Simulation summary

Crystal, Space group, System, Method, Remark, Enthalpy relative to the P63/mmc structure [meV/atom]
GaN, P-6m2, at 10 GPa, PET-OMat-S (machine-learned potential), -, 593.5
wurtzite GaP, P63mc, at 1.5 GPa, r²SCAN+rVV10, -, -527.1
stishovite (SiO2), P42/mnm, at 4 GPa, non-SCC DFTB (tight binding), -, -78.60
HfN, P63/mmc, "at 5 GPa, started as NiAs type", LDA, doubtful: it includes the strain energy of another functional's geometry, 361.6
NaS, Pm-3m, at 6 GPa, SCAN, doubtful: it includes the strain energy of another functional's geometry, 327.7